Calculated properties

## tetragonal CuMn$_{7}$N$_{2}$ in P4/mmm, No. 123
DFT-r2SCAN results
net spin moment: 2.1 μ_B/atom